Within transition-state theory on HSE06-D3(BJ)//r2SCAN+rVV10, HfCl4 adsorbed on a full inhibitor layer of 2,2,6,6-tetramethyl-3,5-heptanedione (enol) (bound by Hthd + NH2* → C11H19O2* + NH3; 1.7 per nm²), less one molecule per cell, on amorphous Si3N4 with 4.3 NH2 and 4.3 NH per 100 Å² of surface (A = 1.16 nm² per cell) (remark: not checked against measurements; one patch of a glass that a learned potential made; the reference layer relaxed to a lower form; the slab has a lower form; with estimated vibrations) is found to have an Arrhenius activation energy for molecular desorption (250 °C) of 2.20 eV, a log10 of the first-order rate constant for molecular desorption in s⁻¹ at 150 °C of -8.2, a log10 of the first-order rate constant for molecular desorption in s⁻¹ at 250 °C of -3.2 and a log10 of the first-order rate constant for molecular desorption in s⁻¹ at 350 °C of 0.2. Bis(ethylbenzene)molybdenum adsorbed on a full inhibitor layer of acetylacetone (enol) (bound by Hacac + OH* → C5H7O2* + H2O; 3.6 per nm²) on amorphous Al2O3 with 7.2 OH per 100 Å² of surface (A = 1.11 nm² per cell) was studied in transition-state theory on rev-vdW-DF2//r2SCAN+rVV10 (remark: not checked against measurements; crowded by its periodic images; one patch of a glass that a learned potential made; the slab has a lower form; with estimated vibrations), where its Arrhenius activation energy for molecular desorption (250 °C) equals 0.66 eV, its log10 of the first-order rate constant for molecular desorption in s⁻¹ at 150 °C equals 10.6 and its log10 of the first-order rate constant for molecular desorption in s⁻¹ at 250 °C equals 12.1. Within transition-state theory on r2SCAN+rVV10, octylphosphonic acid adsorbed on amorphous SiO2 with 4.1 OH per 100 Å² of surface (A = 2.90 nm² per cell) (remark: not checked against measurements; one patch of a glass that a learned potential made; the slab has a lower form) is found to have an Arrhenius activation energy for molecular desorption (250 °C) of 1.71 eV, a base-10 logarithm of the Arrhenius A factor for non-dissociative desorption in s⁻¹ at 250 °C of 21.3, a log10 of the first-order rate constant for molecular desorption in s⁻¹ at 150 °C of 0.9, a log10 of the first-order rate constant for molecular desorption in s⁻¹ at 250 °C of 4.8, a log10 of the first-order rate constant for molecular desorption in s⁻¹ at 350 °C of 7.4 and a log10 of the first-order rate constant for molecular desorption in s⁻¹ at 450 °C of 9.3. Within transition-state theory on rev-vdW-DF2//r2SCAN+rVV10, HfCl4 adsorbed on a full inhibitor layer of trimethoxy(propyl)silane (bound by Si(nPr)(OMe)3 → SiC5H13O2* + CH2O* + ½ H2; 2.0 per nm²), less one molecule per cell, on bare Mo(110) (1.54 nm² cell) (remark: not checked against measurements; it binds more strongly between the inhibitors; with estimated vibrations) is found to have an Arrhenius activation energy for molecular desorption (250 °C) of 2.29 eV, a log10 of the first-order rate constant for molecular desorption in s⁻¹ at 150 °C of -10.1, a log10 of the first-order rate constant for molecular desorption in s⁻¹ at 250 °C of -4.9 and a log10 of the first-order rate constant for molecular desorption in s⁻¹ at 350 °C of -1.4. Within transition-state theory on r2SCAN+rVV10, (3-aminopropyl)triethoxysilane adsorbed on W (110), bare (A = 1.13 nm² per cell) is found to have an Arrhenius activation energy for molecular desorption (250 °C) of 2.86 eV, a base-10 logarithm of the Arrhenius A factor for non-dissociative desorption in s⁻¹ at 250 °C of 21.2, a log10 of the first-order rate constant for molecular desorption in s⁻¹ at 150 °C of -12.9, a log10 of the first-order rate constant for molecular desorption in s⁻¹ at 250 °C of -6.3, a log10 of the first-order rate constant for molecular desorption in s⁻¹ at 350 °C of -1.9 and a log10 of the first-order rate constant for molecular desorption in s⁻¹ at 450 °C of 1.2. Within transition-state theory on optB88-vdW//r2SCAN+rVV10, bis(ethylcyclopentadienyl)ruthenium adsorbed on a full inhibitor layer of trimethoxy(propyl)silane (bound by Si(nPr)(OMe)3 + H* → SiC5H13O2* + CH4O; 2.5 per nm²), less one molecule per cell, on amorphous HfO2 with 6.7 OH per 100 Å² of surface (A = 1.19 nm² per cell) (remark: not checked against measurements; one patch of a glass that a learned potential made; with estimated vibrations) is found to have an Arrhenius activation energy for molecular desorption (250 °C) of 1.15 eV, a log10 of the first-order rate constant for molecular desorption in s⁻¹ at 150 °C of 4.5, a log10 of the first-order rate constant for molecular desorption in s⁻¹ at 250 °C of 7.1 and a log10 of the first-order rate constant for molecular desorption in s⁻¹ at 350 °C of 8.9. Tricarbonyl(trimethylenemethane)ruthenium adsorbed on a full inhibitor layer of pyridine (bound by pyridine + H* → C5H6N*; 1.4 per nm²) on amorphous TiO2 with 4.1 OH per 100 Å² of surface (A = 1.46 nm² per cell) was studied in transition-state theory on r2SCAN+rVV10 (remark: not checked against measurements; one patch of a glass that a learned potential made; the reference layer relaxed to a lower form; with estimated vibrations), where its Arrhenius activation energy for molecular desorption (250 °C) equals 0.63 eV, its base-10 logarithm of the Arrhenius A factor for non-dissociative desorption in s⁻¹ at 250 °C equals 17.6, its log10 of the first-order rate constant for molecular desorption in s⁻¹ at 150 °C equals 10.0, its log10 of the first-order rate constant for molecular desorption in s⁻¹ at 250 °C equals 11.5 and its log10 of the first-order rate constant for molecular desorption in s⁻¹ at 350 °C equals 12.4. Tetraisopropoxohafnium adsorbed on a full inhibitor layer of butanethiol (bound by BuSH → C4H9S* + ½ H2; 5.7 per nm²), less one molecule per cell, on Ru (0001), bare (A = 1.57 nm² per cell) was studied in transition-state theory on optB88-vdW//r2SCAN+rVV10 (remark: not checked against measurements; with estimated vibrations), where its Arrhenius activation energy for molecular desorption (250 °C) equals 1.26 eV, its log10 of the first-order rate constant for molecular desorption in s⁻¹ at 150 °C equals 4.8, its log10 of the first-order rate constant for molecular desorption in s⁻¹ at 250 °C equals 7.7 and its log10 of the first-order rate constant for molecular desorption in s⁻¹ at 350 °C equals 9.6. Within transition-state theory on rev-vdW-DF2//r2SCAN+rVV10, trimethoxy(propyl)silane adsorbed on bare TiN(100) (1.16 nm² cell) (remark: not checked against measurements; crowded by its periodic images) is found to have an Arrhenius activation energy for molecular desorption (250 °C) of 1.84 eV, a log10 of the first-order rate constant for molecular desorption in s⁻¹ at 150 °C of 0.5, a log10 of the first-order rate constant for molecular desorption in s⁻¹ at 250 °C of 4.7, a log10 of the first-order rate constant for molecular desorption in s⁻¹ at 350 °C of 7.6 and a log10 of the first-order rate constant for molecular desorption in s⁻¹ at 450 °C of 9.6. Pyridine adsorbed on clean (001) surface of C54-type TiSi2 (A = 1.57 nm² per cell) was studied in transition-state theory on optB88-vdW//r2SCAN+rVV10 (remark: not checked against measurements; the slab has a lower form), where its Arrhenius activation energy for molecular desorption (250 °C) equals 1.38 eV, its log10 of the first-order rate constant for molecular desorption in s⁻¹ at 150 °C equals 1.5, its log10 of the first-order rate constant for molecular desorption in s⁻¹ at 250 °C equals 4.6, its log10 of the first-order rate constant for molecular desorption in s⁻¹ at 350 °C equals 6.8 and its log10 of the first-order rate constant for molecular desorption in s⁻¹ at 450 °C equals 8.3. Within transition-state theory on r2SCAN+rVV10, bis(ethylcyclopentadienyl)ruthenium adsorbed on Cu2O(100) with a bridging OH density of 5.6 nm⁻², as a model of the native oxide on Cu (A = 1.43 nm² per cell) (remark: not checked against measurements) is found to have an Arrhenius activation energy for molecular desorption (250 °C) of 1.01 eV, a base-10 logarithm of the Arrhenius A factor for non-dissociative desorption in s⁻¹ at 250 °C of 17.7, a log10 of the first-order rate constant for molecular desorption in s⁻¹ at 150 °C of 5.6, a log10 of the first-order rate constant for molecular desorption in s⁻¹ at 250 °C of 8.0, a log10 of the first-order rate constant for molecular desorption in s⁻¹ at 350 °C of 9.5 and a log10 of the first-order rate constant for molecular desorption in s⁻¹ at 450 °C of 10.6.